r²SCAN predicts that Al2B3N5 [Imm2] has a lowest ω_opt(Γ) (< 0 if imaginary) of 255.4 cm-1, a mean phonon thermal conductivity κph at a temperature of 300 K of 93.98 W/m·K and an isotopically pure lattice thermal conductivity κ_pure at 300 K, averaged over x, y and z of 97.69 W/m·K.
r²SCAN predicts that CaCu2GeSi [I4mm] has a c-axis resistivity scaling figure of merit (ρ0λ) of 9.898 10⁻¹⁶ Ω m².
HSE predicts that O2PSY [P3m1] has a ρ of 3.839 g/cm^3, a mean nearest-neighbour distance of 2.063 Å, a unit cell dimension a of 3.748 Å, a length of lattice vector c of 6.539 Å and an average of the 4 shortest interatomic distances from the P site of 2.025 Å.
r²SCAN predicts that AsAu3Se4 [I-42m] has a N(E) within ~0.4 eV of EF of 0.416 states/eV per atom and a highest zone-center phonon frequency of the computed cell of 200.8 cm-1.
r²SCAN gives AuCs2H [R-3m] an E_f of -0.28 eV/atom.
r2SCAN+D3(BJ)-ATM predicts that O5Sc2SeSr3 [P4/mmm] (same cell size and shape as Sr3Sc2O5Te) has an average electronic part of the relative permittivity of 4.337, a directionally averaged long-wavelength refractive index of 2.082 and an optical birefringence (extraordinary minus ordinary) of -0.001.
r²SCAN gives CaCdCu4O6 [Pmm2] a N(E) within ~0.4 eV of EF of 0.282 states/eV per atom.
CHGNet 0.3.0 (machine-learned potential) gives Ti4Ni4In2BiSb [I-4] (-1% biaxial strain in the (001) plane) a lowest ω_opt(Γ) (< 0 if imaginary) of 51.27 cm-1.
LDA predicts that Ag2SiSe2Te [Cmc21] has a CBM effective mass of 0.08 m_0.
GGA-PBEsol gives Au2GeS3 [Cc] an E_f of -0.08 eV/atom.
vdW-DF3-opt1 predicts that RuAgZn2 [P4/mmm] has a calculated bandgap of 0.00 eV.
HSE gives NbPt4 [I4/m] a volume of 15.4 Å³ per atom.
MS1 gives Ba2S3 [Cmc21] a calculated bandgap of 2.45 eV.
r²SCAN gives Au2IrZn3Zr3 [P-62m] (remark: doubtful: the average over energy may be far from the value at the Fermi level itself, and can even change the other way) a N(E) within ~0.2 eV of EF of 0.583 states/eV per atom.
MACE-MPA-0 (machine-learned potential) predicts that CoIrRu2Sc2 [C2/m] has an aggregate shear-wave velocity VS of 2.518 km/s and a Debye temperature derived from elastic moduli of 335.4 K.
PET-OMAD-S (machine-learned potential) predicts that HfPdSi [P-6m2] has a Hill-averaged shear modulus GH of 71.36 GPa, a Young's modulus (Voigt–Reuss–Hill average) of 186.2 GPa, a C11 of 289.1 GPa, a C12 of 139.9 GPa, a C13 of 115.2 GPa and a C33 of 174.5 GPa.